First-principles data

Compound  Space group  System  Method  Remark  Result
Al(CH3)2Cl* ⟶ Al(CH3)Cl* + CH3* on Al-terminated θ-CuAl2(001) with an hfac areal density of 2.2 per nm²  -  1.83 nm² cell, hfac: hexafluoroacetylacetonate  optB88-vdW//rev-vdW-DF2  the same calculation in rev-vdW-DF2 missed its lab check on clean surfaces' barriers; the layer rearranges into a lower form than its reference; the layer has a lower arrangement that the search missed; counts from the reactant's rearranged layer; the top may be too high, as its layer is in a higher form than the reactant's; the search may have missed a lower arrangement of the layer  activation barrier from the adsorbed reactant 0.61 eV
amorphous phase of In-Ga-Zn-O with 10:1:1 cation stoichiometry  -  In atom (bonded to 5 O; 3.79 Å from the defect) at an O vacancy with one H 2.1 Å away (charge -1; as H on metal; the missing O was bonded to 3 In and 1 Zn; the metals nearest to the vacant site are In at 1.6 Å, In at 1.8 Å, Zn at 2.4 Å, In at 2.8 Å and In at 3.5 Å)  DFT-r2SCAN  not checked against measurements; a learned potential made the glass; it may ionize in a larger cell; metals trap two of the electrons, and in HSE06 such forms are almost never as stable as charge +1; without the cell's charged background, about 0.2 eV higher per unit of positive charge; with the core hole its sign may differ  initial-state In 1s binding-energy shift (relative to its element's mean in the defect-free film) -0.20 eV; initial-state In 1s binding-energy shift (relative to the same atom without the defect) 0.02 eV
Te on Si's site near the interface of pseudomorphic Si0.75Ge0.25 on Si(001)  -  2.1 Å into the Si0.75Ge0.25 from interface 1, at a site bonded to 4 Si  DFT-HSE06  one site in one model; this method missed its lab check  isotropic Si-29 hyperfine coupling of the atom with the most spin (charge state +1) -30.7 MHz
amorphous Ga-Zn oxide (Ga:Zn = 1:1)  -  Ga atom (bonded to 4 O at 1.84 to 1.88 Å), defect-free, quenched sample 4  LAK on r2SCAN geometries  such values missed their lab check; a learned potential made the glass  quadrupole coupling C_Q of ⁷¹Ga 14.9 MHz
a shorted capacitor of wurtzite GaN (0001) between SrO-ended SrVO3(001) electrodes  -  8 cation planes thick, cubic perovskite SrVO3 strained to fit the film, abrupt single-domain model  PBEsol with a finer k-mesh on r2SCAN+rVV10 geometries  the same calculation in HSE06 missed its lab check; an electrode reconstructed; sensitive to spin; carriers spilled into the film in r2SCAN+rVV10, so barriers and fields reflect a pinned band edge, not the interface; in GaN, electron barriers came out too high and hole barriers too low  electron barrier (interface that the polarization points away from) 2.20 eV; electron barrier (interface that the polarization points toward) -0.55 eV; hole barrier (interface that the polarization points away from) -0.31 eV; hole barrier (interface that the polarization points toward) 2.45 eV
CH3CH2OH* → CH3CHOH* + H* step on an Rh(111) slab with 2.5 Me-amd per nm² already adsorbed  -  1.57 nm² cell, Me-amd: N,N'-dimethylacetamidinate  harmonic transition-state theory on optB88-vdW//rev-vdW-DF2  the same calculation in rev-vdW-DF2 missed its lab check on clean surfaces' barriers; any barrier to entering the layer is left out  log10 of the reaction probability per collision from the gas (300 °C, if the layer doesn't block it) -2.5
interstitial H near the SiO2/4H-SiC interfaces on both polar faces (model 3)  -  1.4 Å into the amorphous SiO2 from interface 1, the Si face, (0001), of 4H-SiC against SiO2, bonded to 1 C at charge +1, bonded to 1 C at charge -1  DFT-HSE06  one site in one model; its rebonding leaves an atom further out short of a bond; this method missed its lab check  transition level above valence band of 4H-SiC (+1/0) 1.74 eV; transition level below conduction band of 4H-SiC (+1/0) 1.40 eV; transition level above valence band of amorphous SiO2 (+1/0) 4.30 eV; transition level below conduction band of amorphous SiO2 (+1/0) 3.17 eV; transition level above valence band of 4H-SiC (0/-1) 2.77 eV; transition level below conduction band of 4H-SiC (0/-1) 0.37 eV
PtAl2  Fm-3m  Si on Al's site  optB86b-vdW on r2SCAN geometries  not checked against measurements  solution energy (against bulk Si and bulk Al) 0.49 eV
*SiCl3OH decomposition to *SiCl3 + *OH over the Si-terminated (110) facet of Mo3Si already covered by 11.8 O adatoms per nm²  -  1.35 nm² cell  harmonic transition-state theory on RPBE//rev-vdW-DF2  the surface itself rearranges; it may split as it lands; the layer has a lower arrangement that the search missed; only an estimate, as no saddle converged; the reactant is unbound in this method, so this means little  log10 of the forward rate constant in s⁻¹ (200 °C) -10.5; log10 of the forward rate constant in s⁻¹ (300 °C) -6.4; log10 of the forward rate constant in s⁻¹ (400 °C) -3.4
hexagonal La2O3  P-3m1  complex formed by a N-for-O substitution and an O vacancy (N_O–V_O), charge -1, at a 4-fold site of O and a 6-fold site of O, Cs symmetry  DFT-r2SCAN  -  mean distance from N to 4 La neighbours (for the defect's N) 2.348 Å; net spin moment 0 μB
surface-hydroxylated m-HfO2(-111) (2.3 OH_t and 2.3 OH_br per nm²)  -  C atom (bonded to 3 H and N; one of 4 alike) of intact adsorbed SiH2(NMe2)2, coverage 0.76 per nm²  r2SCAN ΔSCF on r2SCAN+rVV10 geometries  not checked against measurements; a bond of the surface opens  core-level C 1s binding-energy shift (relative to C bonded to 3 H and N in gaseous SiH2(NMe2)2) -0.79 eV; initial-state part of the C 1s shift (relative to C bonded to 3 H and N in gaseous SiH2(NMe2)2) 0.19 eV; final-state (screening) part of the C 1s shift (relative to C bonded to 3 H and N in gaseous SiH2(NMe2)2) -0.98 eV
tetragonal SrTiO3  I4/mcm  Os on Ti's site, net spin 1 μB at charge -1 and 0 μB at charge -2  DFT-r2SCAN  depends on the cell's size; may include a distortion of the host itself; such barriers missed their lab check, and real ones can be far lower  classical capture barrier from the configuration-coordinate curves (electron capture at charge -1) 0.05 eV; Marcus capture barrier (electron capture at charge -1) 0.05 eV; Marcus capture barrier (hole capture at charge -2) 1.61 eV
hexagonal HfB2  P6/mmm  interstitial Ta (Ta_i)  RPBE on r2SCAN geometries  not checked against measurements; may not be converged with the cell's size; it pushes an atom of B off its site  solution energy (against bulk Ta) 13.91 eV
an extra Au atom in amorphous HfO2  -  Fermi level at mid-gap  DD-PBE0 on r2SCAN geometries  not checked against measurements; a learned potential made the glass  most stable charge state 1 e
amorphous Ga-Zn-O (Ga:Zn = 5:1) containing one interstitial O2 molecule  -  at a site beside a void where it rests at charge 0 as a triplet O2 molecule, with O bonded to no metal, and O bonded to no metal, Fermi level at the conduction band minimum, against O2 gas  DFT-r2SCAN  a learned potential made the glass; not checked against measurements, and a related check on crystals missed; without dispersion; one site in one model  formation energy (charge -1) -0.66 eV; formation energy (charge -2) -1.26 eV
Ge at an interstitial site near the interface between HfO2/SiO2 and strained Si0.75Ge0.25(001) (in-plane lattice parameter of Si)  -  0.3 Å into the Si0.75Ge0.25 from interface 4, the lower (001) face of Si0.75Ge0.25 against SiO2, bonded to 3 Ge + 2 Si at charge +2, bonded to 1 Ge + 1 H + 1 Si at charge -1  DFT-HSE06  one site in one model; the defect moves or rebonds away from this site; this method missed its lab check  effective correlation energy U (charge +1) -0.39 eV; effective correlation energy U (charge 0) 1.87 eV